Computed values

Calculations on cubic Al4ZrSc [F-43m] with r2SCAN yield an elastic constant (C11) of 246 GPa, an elastic constant (C12) of 39.8 GPa and an elastic constant (C44) of 90.3 GPa.